| Compound | Case | Functional | Remark | TS distance between the Si and Ge atoms that become bonded [Å] | TS distance between the H and Si atoms that become bonded [Å] | d(Si–H) at the TS (bond cleaved) [Å] | Lower bound on the imaginary vibrational wavenumber of the transition state [cm^-1] |
|---|---|---|---|---|---|---|---|
| clean Si0.5Ge0.5(001)-2×1, strained to the lattice of Si (−2.0%) | reaction Si2H6(g) → Si2H5* + H* (dissociative adsorption; Si2H5 goes to the Ge atom and H to the Si atom) at the two atoms of one dimer (bare Si and bare Ge), 2.36 nm² cell | r²SCAN+rVV10 | one random arrangement of the alloy | 2.86 | 1.53 | 2.02 | 148 |